monoclinic hafnium(IV) oxide (space group P21/c, no. 14), Cu on the Hf site, spin-polarized, total moment 1 μB at charge state 0 and 2 μB at charge state -1, not the lowest-energy structure but a metastable one at charge state 0 / r²SCAN (remark: the same atoms are lower as another defect; may be a broken-symmetry spin state; the spin is unsure) / configuration coordinate displacement ΔQ for the 0/-1 transition: 2.18 amu^½ Å / maximum displacement of any atom between the q = 0 and q = -1 geometries: 0.11 Å